Simulation summary

We ran LDA on rutile TiO2 ((110) film at +2% biaxial strain, space group Ima2) (remark: not checked against measurements) and found that its strain energy E_strain relative to the zero-stress cell is 38.8 meV per formula unit and its mean in-plane stress σ_∥ (tension positive) is 9.1 GPa.